First-principles data

CuAu-I Ga0.5Al0.5As, Pd(Ga) defect, ordered alloy | DFT-HSE06 | distance from the Pd atom to its nearest neighbour, As (charge -2) 2.44 Å | displacement of the Pd atom from the lattice site (charge -2) 0.04 Å